Calculated properties

DFT (r2SCAN) run on KNaMgSiS4 (space group I222) (remark: doubtful: the cell and its end members may not have kept one structure) finished: ΔH_mix relative to Na2MgSiS4 (I-42m) and K2MgSiS4 (I-42m) = 8.279 meV atom⁻¹